When chalcopyrite-type BeP$_2$Si (carriers: electrons) is calculated with PBEsol, with HSE06's band energies, the electron mobility from full matrix elements, along the best axis is 570 cm²/(V s), the electron mobility in the basal plane, where the crystal is tetragonal, trigonal or hexagonal is 570 cm²/(V s), the electron mobility along c, where the crystal is tetragonal, trigonal or hexagonal is 530 cm²/(V s), the weighted electron mobility is 430 cm²/(V s), the momentum relaxation time of electrons is 110 fs and the size of the Seebeck coefficient with 10¹⁸ electrons per cm³, by that model is 440 μV/K.
We ran PBEsol, with HSE06's band energies on ordered Cd$_{0.5}$Zn$_{0.5}$Se [P3m1] (carriers: electrons) and found that its electron mobility from full matrix elements, along the best axis is 860 cm²/(V s), its electron mobility in the basal plane, where the crystal is tetragonal, trigonal or hexagonal is 840 cm²/(V s), its electron mobility along c, where the crystal is tetragonal, trigonal or hexagonal is 860 cm²/(V s), its weighted electron mobility, the mobility times the density-of-states mass to the power 3/2 is 38 cm²/(V s), its momentum relaxation time of electrons is 64 fs and its size of the Seebeck coefficient with 10¹⁸ electrons per cm³, by that model is 210 μV/K.
We ran PBEsol, with HSE06's band energies on AlS$_2$SbZn$_2$ [Cmc2$_1$] (carriers: electrons) and found that its electron mobility from full matrix elements, along the best axis is 900 cm²/(V s), its weighted electron mobility, the mobility times the density-of-states mass to the power 3/2 is 58 cm²/(V s), its momentum relaxation time of electrons is 81 fs, its size of the Seebeck coefficient with 10¹⁸ electrons per cm³, by that model is 230 μV/K, its acoustic phonons' share of the electrons' resistance, to the nearest 5% is 0.00 % and its electrons' density-of-states mass on HSE06's bands is 0.18 mₑ.
We ran PBEsol, with HSE06's band energies on BeSnP2 [I-42d] (carriers: electrons) and found that its electron mobility from full matrix elements, along the best axis is 440 cm²/(V s), its electron mobility in the basal plane, where the crystal is tetragonal, trigonal or hexagonal is 440 cm²/(V s), its electron mobility along c, where the crystal is tetragonal, trigonal or hexagonal is 56 cm²/(V s), its weighted electron mobility, the mobility times the density-of-states mass to the power 3/2 is 260 cm²/(V s), its momentum relaxation time of electrons is 61 fs and its size of the Seebeck coefficient with 10¹⁸ electrons per cm³, by that model is 410 μV/K.
We ran PBEsol, with HSE06's band energies on BeP$_2$ [Pna2$_1$] (carriers: electrons) and found that its electron mobility from full matrix elements, along the best axis is 700 cm²/(V s), its weighted electron mobility, the mobility times the density-of-states mass to the power 3/2 is 700 cm²/(V s), its momentum relaxation time of electrons is 150 fs, its size of the Seebeck coefficient with 10¹⁸ electrons per cm³, by that model is 430 μV/K, its acoustic phonons' share of the electrons' resistance, to the nearest 5% is 5 % and its electrons' density-of-states mass on HSE06's bands is 1.11 mₑ.
When 1T-GeS$_2$ (carriers: electrons) is calculated with PBEsol, with HSE06's band energies, the electron mobility from full matrix elements, along the best axis is 150 cm²/(V s), the electron mobility in the basal plane is 150 cm²/(V s), the electron mobility along c, where the crystal is tetragonal, trigonal or hexagonal is 75 cm²/(V s), the weighted electron mobility, the mobility times the density-of-states mass to the power 3/2 is 210 cm²/(V s), the momentum relaxation time of electrons is 26 fs and the size of the Seebeck coefficient with 10¹⁸ electrons per cm³, by that model is 480 μV/K.
When SiBCP [P3m1] (carriers: electrons) is calculated with PBEsol, with HSE06's band energies, the electron mobility from full matrix elements, along the best axis is 2000 cm²/(V s), the electron mobility in the basal plane, where the crystal is tetragonal, trigonal or hexagonal is 1100 cm²/(V s), the electron mobility along c is 2000 cm²/(V s), the weighted electron mobility, the mobility times the density-of-states mass to the power 3/2 is 610 cm²/(V s), the momentum relaxation time of electrons is 280 fs and the size of the Seebeck coefficient with 10¹⁸ electrons per cm³, by that model is 360 μV/K.
When GeInSe [P-3m1] (carriers: electrons) is calculated with PBEsol, with HSE06's band energies, the electron mobility from full matrix elements, along the best axis is 6800 cm²/(V s), the electron mobility in the basal plane is 3500 cm²/(V s), the electron mobility along c, where the crystal is tetragonal, trigonal or hexagonal is 6800 cm²/(V s), the weighted electron mobility, the mobility times the density-of-states mass to the power 3/2 is 120 cm²/(V s), the momentum relaxation time of electrons is 250 fs and the size of the Seebeck coefficient with 10¹⁸ electrons per cm³, by that model is 170 μV/K.